DFT results

| formula | theory | remark | Ti-Br distance in the transition state (breaking bond) [Å] | Al-Br distance in the transition state (forming bond) [Å] | magnitude of the transition state's imaginary frequency (rigid slab) [cm-1] | net Bader charge on the adsorbate in the transition state [e] | zero-point correction to the forward barrier [eV] |
|---|---|---|---|---|---|---|---|
| surface reaction Al(C$_{2}$H$_{5}$)$_{2}$(ads) + TiBr$_{4}$(ads) → Al(C$_{2}$H$_{5}$)$_{2}$Br(ads) + TiBr$_{3}$(ads) on Al-terminated Al$_{3}$Ti(110) | rev-vdW-DF2 | a reactant or product has no intact minimum | 3.62 | 2.74 | 37 | -1.57 | -0.01 |